substrate-free HfO₂ film with a thickness of 5 cation layers, cut parallel to the (111) plane of the polar Pca21 crystal, polar axis c, in-plane lattice relaxed, with areas as cut, with 1 × (OH⁻ added on the positive face and H⁺ added on the negative face) per 45 Å² cell; PBEsol on r2SCAN+rVV10 geometries (remark: not checked against measurements); surface energy per unit area (mean of both faces, relative to the crystal and free H2O at 0 K) 0.93 J/m²; energy measured from the monoclinic (P21/c) bulk and a reservoir of free H₂O at 0 K 320.7 meV per cation; ΔE_bulk of the parent phase relative to the m-phase (P21/c) 60.0 meV per cation; formation energy per pair of surface charges from the clean film and H₂O (negative when energetically favoured) -2.581 eV
a free-standing (111) film of 5 cation layers cut from polar orthorhombic (Pca21) Hf0.5Zr0.5O2, polar axis c, Hf and Zr in alternate planes, at +1.5% biaxial strain, with 1 × (OH⁻ added on the positive face and H⁺ added on the negative face) per 47 Å² cell; one-shot HSE06 on r2SCAN+rVV10 orbitals and geometries (remark: not checked against measurements); surface energy per unit area (mean of both faces, relative to the equally strained crystal and free H2O at 0 K) 1.04 J/m²; energy relative to the bulk monoclinic (P21/c) phase without strain and free H2O at 0 K 384.4 meV per cation; energy of the equally strained parent crystal relative to the unstrained bulk monoclinic (P21/c) phase 82.1 meV per cation; formation energy per pair of surface charges from the clean film and H₂O (negative when energetically favoured) -1.707 eV
slab model of the antipolar orthorhombic Pbca ZrO₂ (201) surface (free-standing, 7 cation layers), pristine surface, indexed using lattice parameters 10.1, 5.3 and 5.1 Å; PBEsol on r2SCAN+rVV10 geometries (remark: not checked against measurements); surface energy per unit area (mean of both faces) 1.43 J/m²; ΔE_tot w.r.t. the bulk P21/c phase 521.2 meV per cation; ΔE_bulk of the parent phase relative to the m-phase (P21/c) 41.0 meV per cation; abs(E_vac(top face) − E_vac(bottom face)) 0.00 eV